First-principles data

Nb20Co3Pt6Al (P2/m), point defect v_Co^0; r2SCAN; vacancy-induced change in total magnetic moment: 1.41 μB
Mn3Ni3Al2 (R3m), point defect v_Mn^0; r2SCAN; vacancy-induced change in total magnetic moment: 2.94 μB
Dy2Ru2GaSi3 (P21/m), point defect v_Dy^0; r2SCAN (remark: 4f moments left out); vacancy-induced change in total magnetic moment: 0.00 μB
Lu7ScHf6N14 (P1), neutral N vacancy; r2SCAN; vacancy-induced change in total magnetic moment: 0.00 μB
Nd8Al3N6 (P-3m1), neutral Al vacancy; r2SCAN (remark: 4f moments left out); vacancy-induced change in total magnetic moment: 0.00 μB
delafossite AgAlO2 (R-3m), neutral O vacancy; r2SCAN; vacancy-induced change in total magnetic moment: 0.00 μB
clinopyroxene NaCrGe2O6, point defect v_O^0; r2SCAN+U; vacancy-induced change in total magnetic moment: 0.00 μB
Cu2Sc2O5 (Pna21), point defect v_O^0; r2SCAN; vacancy-induced change in total magnetic moment: 2 μB
Sc3NiPd2 (P4/mmm), point defect v_Ni^0; r2SCAN; vacancy-induced change in total magnetic moment: 0.00 μB
NiGa2 (Immm), point defect v_Ni^0; r2SCAN; vacancy-induced change in total magnetic moment: 0.00 μB
LiCrGeO4 (P4122), point defect v_O^0; r2SCAN+U; vacancy-induced change in total magnetic moment: 0.00 μB
Mo2GaN (P63/mmc), point defect v_Ga^0; r2SCAN; vacancy-induced change in total magnetic moment: 0.00 μB
beta-GaSe (P63/mmc), neutral Se vacancy; r2SCAN+D4; vacancy-induced change in total magnetic moment: 0.00 μB
AgBi2O6 (C2/m), point defect v_O^0; r2SCAN; vacancy-induced change in total magnetic moment: 0.08 μB
NbRuGe (Pnma), neutral Ru vacancy; r2SCAN; vacancy-induced change in total magnetic moment: 0.00 μB
Zr3Pt3In2Sb (Imm2), neutral In vacancy; r2SCAN; vacancy-induced change in total magnetic moment: 0.00 μB
Ir19Al16Si26 (I4/mmm), neutral Ir vacancy; r2SCAN; vacancy-induced change in total magnetic moment: 0.00 μB
CoAl2O4 spinel, point defect v_O^0; r2SCAN+U; vacancy-induced change in total magnetic moment: 0.00 μB
Ag2BiCuAl4O12 (Pmmm), point defect v_O^0; r2SCAN; vacancy-induced change in total magnetic moment: 2 μB
Zn24S23 (Pm), neutral Zn vacancy; r2SCAN; vacancy-induced change in total magnetic moment: 0.00 μB
La2NdCuAl2O9 (C2/c), point defect v_O^0; r2SCAN (remark: 4f moments left out); vacancy-induced change in total magnetic moment: 0.00 μB
Sr16Ge3As2Te7 (P1), point defect v_Te^0; r2SCAN+rVV10; vacancy-induced change in total magnetic moment: 0.00 μB
SrCe2O4 (R-3m), neutral Sr vacancy; r2SCAN; vacancy-induced change in total magnetic moment: 0.52 μB
TiVGaC (P63mc), point defect Va_C^0; r2SCAN; vacancy-induced change in total magnetic moment: 2.91 μB
RbBa7Sc4Nb4O24 (P-43m), neutral O vacancy; r2SCAN; vacancy-induced change in total magnetic moment: 0.00 μB
NaBiS2 (Fd-3m), point defect v_Bi^0; r2SCAN; vacancy-induced change in total magnetic moment: 1 μB
LiCoV4O8 (F-43m), point defect Va_O^0; r2SCAN; vacancy-induced change in total magnetic moment: 0.00 μB
Ra4CuAsS3 (P4/nmm), point defect v_S^0; r2SCAN; vacancy-induced change in total magnetic moment: 0.00 μB
LaAl3SiC4 (I4/m), point defect v_Al^0; r2SCAN; vacancy-induced change in total magnetic moment: 0.26 μB
Cs2CoTe3O12 (R-3m), point defect v_O^0; r2SCAN+U; vacancy-induced change in total magnetic moment: 0.00 μB
CuGaSi2P4 (I-42m), point defect v_Cu^0; r2SCAN; vacancy-induced change in total magnetic moment: 0.00 μB
PbZr2O2 (I4/mmm), neutral O vacancy; r2SCAN; vacancy-induced change in total magnetic moment: 0.00 μB